Computed values

Crystal & Space group & System & Functional & Remark & Result & experiment \\
\hline
Hf2S3Te & P3m1 & - & r2SCAN meta-GGA & - & electronic density of states near the Fermi level (within about 0.2 eV) 0.198 states/eV per atom & - \\
hafnium rhenium platinum selenide (HfRePtSe6) & P3m1, #156 & lattice fixed to that of HfZrPtSe6 & r2SCAN+rVV10 & - & net magnetization 0.31 μB/atom & - \\
BiSeBr & P21/m & - & DFT-LDA & - & volume 29.9 A^3/atom & - \\
Rh2AgSn intermetallic & Fm-3m, #225 & - & DFT (PBEsol) & - & Debye temperature derived from elastic moduli 313.2 K & - \\
CdSbP & I212121, #24 & - & DFT (PBEsol) & - & lowest ω_opt(Γ) (< 0 if imaginary) 46.50 cm-1 & - \\
Ga4AlP5 & I-4 & on the lattice of Ga4AlAs5 & HSE06 hybrid DFT & - & calculated direct band gap 2.047 eV & - \\
ordered InSe0.75S0.25 & R3m, #160 & -0.5% strain applied along the [11-20] axis & rVV10 & - & volume 29.7 A^3/atom & - \\
SrGa2O4 & P21 & - & DFT-LDA & - & calculated direct band gap 3.002 eV & - \\
CaZrTiPt2 intermetallic & I-4m2, #119 & - & PET-OMAD-S (machine-learned potential) & - & E_f -0.76 eV atom⁻¹ & - \\
SnSi9 & I-4 & - & GFN1-xTB (tight binding) & without LO-TO splitting & maximum zone-center phonon frequency (no LO-TO splitting) 459 cm-1 & - \\
SrPtZn2Ga intermetallic & Imm2, #44 & - & DFT-LDA & - & electronic density of states near the Fermi level (within about 0.2 eV) 0.429 states/eV per atom & - \\
ZrCuPdAl & F-43m & - & DFT (PBEsol) & - & polycrystalline Poisson's ratio ν (Hill average) 0.391; longitudinal wave velocity of the polycrystalline aggregate 5.120 km s⁻¹; transverse acoustic velocity vT in polycrystalline form 2.164 km s⁻¹; Debye temperature derived from elastic moduli 291.9 K & - \\
Sc4As3S & Cmmm, #65 & - & HSE06 hybrid DFT & - & electronic density of states near the Fermi level (within about 0.2 eV) 0.206 states/eV per atom & - \\
TaPt2SSe5 & P3m1 & at 3 GPa & r2SCAN+D3(BJ) & - & lowest ω_opt(Γ) (< 0 if imaginary) 30.10 cm-1 & - \\
zinc titanium oxide (Zn2TiO4) & Pbam, #55 & - & LAK & - & calculated direct band gap 2.763 eV & Zn2TiO4 (cubic inverse spinel, Fd-3m): optical gap = 3.56 eV (direct Tauc plot, phase assigned within multiphase powder, diffuse reflectance Tauc plot) \\
copper thallium gallium selenide (Cu2TlGaSe4) & I-42m, #121 & - & DFT (PBEsol) & - & E_f -0.33 eV atom⁻¹ & - \\